Calculated properties

At the r²SCAN+D3(BJ) level, a Zr-for-Sr substitution in antiferrodistortive TiSrO3 (sublattice concentration 1/8) (remark: doubtful) shows a substitution energy of 2.46 eV.

According to r²SCAN, the La5As4S (110) surface (I4/mmm) (6.1-Å-thick slab) has a surface energy of 0.65 J/m2.

At the r²SCAN level, the (101) surface of SrGaAlSe4 (P4/nbm) (4.8 Å film) shows an electron affinity of 3.07 eV.

According to HSE06, the PtZr2Mg (110) surface (P4mm) (11.7-Å-thick slab) has a calculated band gap of 0.00 eV.

According to r²SCAN, a neutral Nb-site vacancy in Mo2WNb (P4/mmm) (32 atoms/cell) has a mean outward shift of the defect site's first shell of neighbours of -0.040 Å and a largest shift of a host atom of 0.040 Å.

According to N12, a Te-for-I substitution (next to 2 In, 1 Na and 3 Rb) in InNaRb2I4 (P2/m) (sublattice concentration 1/16) has a net spin moment of the cell of 1.002 μB and a largest spin moment on one atom of 0.180 μB.

At the PBEsol level, AlNbHf2 (Cmcm) shows an elastic Debye temperature of 276.7 K.

At the r²SCAN+SOC level, the Cu2AgAu2Pd2 (001) surface (C2/m) (11.8-Å-thick slab) shows a work function of 4.77 eV.

According to r²SCAN, a Sc-for-Sn substitution in A15 SnV3 (Pm-3n) (sublattice concentration 1/8) has a density of states within about 0.4 eV of the Fermi level of 1.223 states/eV per atom.

According to vdW-DF2, a neutral Ta-site vacancy in TaOCl2Br (C2/m) (30-atom supercell, elemental reference states) (remark: doubtful: it includes the strain energy of another functional's geometry) has a defect formation energy of 11.10 eV.

At the MACE-MPA-0 (machine-learned potential) level, a neutral Te-site vacancy (site 4 of 4) in ordered Hg0.25Zn0.75Te (Pm) (32-atom supercell, elemental reference states) shows a defect formation energy of 1.66 eV.

At the HSE06 level, the V2NiO6 (010) surface (Amm2) (5.3-Å-thick slab) shows a largest spin moment on one atom of 1.653 μB.

At the PBEsol level, the (11-20) surface of IrNi2Sb6 (P-31m) (6.6 Å film) shows a surface energy of 1.21 J/m2.

According to PBEsol, an Ag-for-Zn substitution in Zn3Pt2La (P6/mmm) (sublattice concentration 1/18) (remark: doubtful) has a substitution energy of 0.48 eV.

According to r²SCAN, the BiKSSe (11-20) surface (R3m) (6.2-Å-thick slab) has an ionization energy of 4.67 eV.

At the PBEsol level, GaZn2Y (P63/mmc) (remark: without LO-TO splitting) shows a top optical phonon of 202 cm-1.

At the PBEsol+DMFT level, a Sn-for-Ti substitution (site 1 of 4) in V3Ti4C3N4 (R3m) (25% Sn substitution) shows a largest lasting moment of a d shell in the paramagnet of 0.643 μB and a largest instantaneous moment of a d shell of 1.861 μB.

At the PBEsol level, a Si-for-Nb substitution in cubic perovskite NbBaO3 (Pm-3m) (sublattice concentration 1/7) shows a lattice constant a of 4.030 Å, a mean distance from the doped site to its 6 nearest neighbours of 1.860 Å and a change in volume per atom of -3.109 %.

According to optB86b-vdW, a Se-for-Cl substitution in SnYCsCl6 (P312) (16.7% Se substitution) has a net spin moment of the cell of 0.955 μB and a largest spin moment on one atom of 0.279 μB.

According to HSE06, the ordered Ba0.5Sr0.5Te (10-10) surface (R-3m) (8.3-Å-thick slab) has a calculated smallest direct gap of 1.424 eV.

At the HSE06 level, the (010) surface of Sr3In4Al2 (C2/m) (7.3 Å film) shows a calculated band gap of 0.00 eV.

At the MS0 level, MgSe2 (C2/m) (remark: doubtful: it relaxed to a cell whose proportions differ from the given one's by over 8%) shows an energy of formation of -0.85 eV/atom.

At the HSE06 level, Sb substituting for As in Pt5NiAs (Pmmm) (1 in 4) (remark: doubtful: it includes the strain energy of another functional's geometry) shows a substitution energy of -0.59 eV.

According to HSEsol, a neutral Ti-on-Al antisite in Al2AgTi (P4/mmm) (32 atoms/cell) has a density of states within about 0.4 eV of the Fermi level of 0.385 states/eV per atom.